DFT results

compound; case; method; remark; result
COS on H-precovered Ru(0001) at one monolayer, H in fcc hollows; intact molecule, surface coverage 0.99 nm^-2; r2SCAN+rVV10; "not checked against measurements; partly dissociated, with a bond stretched by over 18%; at best metastable, as a reacted form is lower in r2SCAN+rVV10"; E_slab+ads − E_slab − E_ads,free -0.28 eV
MeOH adsorbed on dried amorphous SiO2, with strained, exposed Si and 1.4 free OH per nm²; coverage 0.69 per nm², intact; HSE06-D3//r2SCAN+rVV10; "the same calculation in r2SCAN+rVV10 missed its lab check; one small patch, and a learned potential made the glass; the surface is metastable, as it has a lower form"; E_slab+ads − E_slab − E_ads,free -1.24 eV
SnCl4 on a Si(100)-(2×1) slab whose dimer atoms each carry one Cl; intact molecule, surface coverage 0.85 nm^-2; ωB97M-V//r2SCAN+rVV10; not checked against measurements; E_slab+ads − E_slab − E_ads,free -0.37 eV
GeH4 on amorphous Al2O3 with fluorine at 7.2 per nm²; intact molecule, surface coverage 0.90 nm^-2; rev-vdW-DF2//r2SCAN+rVV10; "not checked against measurements; one small patch, and a learned potential made the glass; the surface is metastable, as it has a lower form"; E_slab+ads − E_slab − E_ads,free -0.42 eV
adsorbed TMA on the clean GaAs (110) facet; intact molecule, surface coverage 0.74 nm^-2; HSE06-D3//r2SCAN+rVV10; "the same calculation in r2SCAN+rVV10 missed its lab check; counts from the monomer, though the vapour can be largely dimers"; E_slab+ads − E_slab − E_ads,free -1.42 eV
HfCl4 on unpassivated hexagonal La2O3(0001); intact molecule, surface coverage 0.83 nm^-2; ωB97M-V//r2SCAN+rVV10; not checked against measurements; E_slab+ads − E_slab − E_ads,free -2.97 eV
Mo(CH2CHCH2)Cp(CO)2 adsorbed on Mo(110); -; optB88-vdW//rev-vdW-DF2; the same calculation in rev-vdW-DF2 missed its lab check; "chemisorption or physisorption energy (negative if bound) -4.85 eV; E_form using solid Mo and CH4, H2O and H2 gases as references 7.36 eV"
SiBr2 adsorbed on the Si-terminated Mo3Si(110) surface; -; r2SCAN+rVV10//rev-vdW-DF2; "the same calculation in rev-vdW-DF2 missed its lab check; some starts fell apart, so it may be short-lived"; "chemisorption or physisorption energy (negative if bound) -2.80 eV; formation energy w.r.t. HBr(g) + SiH4(g) + H2(g) -2.74 eV"
MoO2Cl2/MoSi2(112) adsorption system (tetragonal phase, Si-terminated, 16.9 Si/nm² preadsorbed); surface cell area 1.24 nm²; optB88-vdW//rev-vdW-DF2; "the same calculation in rev-vdW-DF2 missed its lab check on clean surfaces; the surface itself rearranges; the layer rearranges into a lower form than its reference; the layer has a lower arrangement that the search missed"; chemisorption or physisorption energy (negative if bound) -2.49 eV
SiCl4 adsorbed on bare monoclinic ZrO2(-111); coverage 0.75 per nm², intact; RPA+rSE@PBEsol//r2SCAN+rVV10; "not checked against measurements; at best metastable, as a reacted form is lower in r2SCAN+rVV10"; E_slab+ads − E_slab − E_ads,free -1.66 eV
HNMe2 adsorbed on GaN(0001), with NH2 on three in four of the top Ga atoms and NH3 on the rest; intact molecule, surface coverage 0.95 nm^-2; rev-vdW-DF2//r2SCAN+rVV10; "not checked against measurements; the slab has an unscreened polarization field"; E_slab+ads − E_slab − E_ads,free -0.43 eV
EtOH adsorbed on bare monoclinic HfO2(-111); intact molecule, surface coverage 0.76 nm^-2; rev-vdW-DF2//r2SCAN+rVV10; -; E_slab+ads − E_slab − E_ads,free -1.42 eV